We ran r2SCAN with HSE06's shift on amorphous In74Ge13Sn13 oxide (remark: a learned potential made the glass) and found that its index of refraction at 633 nm is 2.103.

We ran r²SCAN on glassy (In₂O₃)₀.₃₉₉(SiO₂)₀.₄₂(WO₃)₀.₁₈₂ (remark: a learned potential made the glass) and found that its zero-frequency dielectric constant is 12.3.

We ran r²SCAN on glassy (Ga₂O₃)₀.₉₀₅(GeO₂)₀.₀₉₅ (remark: a learned potential made the glass) and found that its zero-frequency dielectric constant is 11.2.

When amorphous Ge50As17Se24S9 is calculated with r2SCAN+rVV10 (remark: a learned potential made the glass), the mass density (ρ) is 4.633 g/cm³, the modulus of elasticity in tension is 38.5 GPa, the mean coordination is 3.20, the average bond distance is 2.455 Å and the formation energy E_f is -0.0342 eV atom⁻¹.

We ran r²SCAN on melt-quenched amorphous Fe₆₇Hf₁₃Co₁₀B₁₀ (remark: a learned potential made the glass) and found that its mass density (ρ) is 9.086 g/cm³, its mean coordination is 12.3, its average bond distance is 2.596 Å and its formation energy E_f is 0.00717 eV atom⁻¹.

We ran r2SCAN with HSE06's shift on glassy Si₃₉As₂₄Se₃₇ (remark: a learned potential made the glass) and found that its index of refraction at 1550 nm is 2.699.

When amorphous As39Sb28Se33 is calculated with r2SCAN with HSE06's shift (remark: a learned potential made the glass; this method failed a lab check: Tauc gap, between like materials), the theoretical Tauc bandgap Eg is 0.903 eV.

When glassy (Ga₂O₃)₀.₃₃₃(MgO)₀.₄(ZnO)₀.₂₆₇ is calculated with r²SCAN (remark: a learned potential made the glass), the zero-frequency dielectric constant is 11.8.

We ran HSE06 on glassy Si₇As₂₀Se₅₈.₄S₁₄.₆ (remark: a learned potential made the glass) and found that its theoretical band gap (tail states excluded) is 2.35 eV.

When glassy Si₅₆N₃₉O₅ (2.488 g/cm3) is calculated with r2SCAN with HSE06's shift (remark: a learned potential made the glass; this method failed a lab check: refractive index), the index of refraction at 633 nm is 2.699.

We ran r²SCAN on glassy (SiO₂)₀.₈₃₃(GeO₂)₀.₁₂₅(P₂O₅)₀.₀₄₂ (remark: a learned potential made the glass) and found that its zero-frequency dielectric constant is 4.05.

We ran r²SCAN on amorphous Mo49W34Y17 (remark: a learned potential made the glass) and found that its mass density (ρ) is 11.17 g/cm³, its mean coordination is 12.6, its average bond distance is 2.993 Å and its formation energy E_f is 0.389 eV atom⁻¹.

We ran r2SCAN with HSE06's shift on amorphous P13As7Se80 (remark: a learned potential made the glass) and found that its index of refraction at 1550 nm is 2.672.

When amorphous As17Te64Se19 is calculated with r2SCAN+rVV10 (remark: a learned potential made the glass), the mass density (ρ) is 5.378 g/cm³, the modulus of elasticity in tension is 18.1 GPa, the mean coordination is 2.31, the average bond distance is 2.684 Å and the formation energy E_f is 0.0897 eV atom⁻¹.

When glassy Si₇₄H₂₆ (at.%, 1.941 g/cm3) is calculated with r2SCAN+rVV10 (remark: a learned potential made the glass), the modulus of elasticity in tension is 68.6 GPa, the mean coordination is 3.98, the average bond distance is 2.361 Å, the formation energy E_f is 0.222 eV atom⁻¹ and the pressure (p) is -0.45 GPa.

When glassy (Ga₂O₃)₀.₄₅₁(In₂O₃)₀.₁₈₉(ZnO)₀.₃₆₁ is calculated with r²SCAN (remark: a learned potential made the glass), the zero-frequency dielectric constant is 12.3.